| compound | space group | method | long-wavelength refractive index | ε_∞ | refractive index n (λ = 589 nm) | Abbe value | lowest photon energy with direct absorption coefficient α_dir ≥ 1 μm⁻¹ [eV] | computed absorption threshold measured from the band-gap energy [eV] |
|---|---|---|---|---|---|---|---|---|
| Cs2SCl6 | Fm-3m | r²SCAN+rVV10 shifted to the HSE06 gap | 2.11 | 4.47 | 2.28 | 7.7 | 3.14 | 0.21 |